DFT results

crystal & space group & system & functional & remark & result \\
\hline
La3SnN2 & I4/mmm & 1 GPa & DFT (r2SCAN) & - & relative change in volume ΔV/V0 -1.180 % \\
Ba2SeH2 & I4/mmm & -1.6% uniaxial strain along [100] & DFT (r2SCAN) & - & strain energy Es 1.550 meV/atom; uniaxial stress σ (positive in tension) -1.172 GPa \\
Hf3PtS4Te4 & R3m & - & MACE-MPA-0 (machine-learned potential) & - & lowest optical-branch frequency at the BZ center (negative for an imaginary mode) 39.37 cm^-1 \\
C12H4I4Te2S4 & P-1 & - & HISS & - & theoretical bandgap energy 1.55 eV \\
CaSbO3 & C2/m & - & SevenNet-l3i5 (machine-learned potential) & - & enthalpy of formation -2.02 eV atom⁻¹ \\
bcc Ar & Im-3m & - & TASK & doubtful & directionally averaged hole effective mass (harmonic mean) 4.352 m_e \\
Y4Ti3O12 & R-3 & - & MACE-MPA-0 (machine-learned potential) & - & elastic constant C44 89.22 GPa; Poisson's ratio from the Hill-averaged bulk and shear moduli 0.301; aggregate compressional wave velocity VP 7.368 km s⁻¹; transverse wave speed cT in a polycrystalline solid 3.932 km s⁻¹; Debye temperature (elastic) 577.0 K \\
CdZnSSe & P63mc & - & DFT-PBEsol & - & bulk elastic modulus 63 GPa \\